DFT results

Task: estimate the ωB97X-D3(BJ) result for the vapor-phase conversion of RuCl2(CO)3 to Ru(N(CH3)2)Cl(CO)3 by ligand exchange with SiH3N(CH3)2 (byproduct SiH3Cl).
Answer: Ru–Cl interatomic distance for the bond that reacts in the first reactant 2.31 Å, Ru–Cl Mayer bond order in the first reactant (reacting bond) 0.95, Hirshfeld atomic charge on ruthenium in reactant 1 0.39 e, second reactant's reacting Si–N bond length 1.72 Å, BO_Mayer(Si–N) of the reacting bond in reactant 2 1.11 and Si Hirshfeld charge (reactant 2) 0.34 e

Q: What does ωB97X-D3(BJ) give for the TS for the homogeneous vapor-phase exchange of ligands that converts RuCl4 and SiH2I2 into RuCl3I and SiH2ClI (on the S = 0 spin surface)?
A: The Ru-Cl distance (breaking bond) is 2.23 Å, the bond order (Mayer) of the Ru–Cl bond undergoing cleavage is 0.79, the Si-I distance (breaking bond) is 2.71 Å, the bond order (Mayer) of the Si–I bond undergoing cleavage is 0.69, the distance between the Ru and I atoms of the bond being made is 2.67 Å and the Mayer bond order of the incipient Ru···I bond is 0.71.

Task: estimate the ωB97X-D3(BJ) result for the activated complex in the gas-phase protolytic reaction between RuCl4 and N2H4 that yields Ru(NH2NH)Cl3 and HCl (on the S = 0 spin surface) (remark: spin-contaminated).
Answer: Ru-Cl distance (breaking bond) 2.53 Å, bond order (Mayer) of the Ru–Cl bond undergoing cleavage 0.51, H-N distance (breaking bond) 1.41 Å, bond order (Mayer) of the H–N bond undergoing cleavage 0.25, distance between the Ru and N atoms of the bond being made 1.98 Å and Mayer bond order of the incipient Ru···N bond 1.37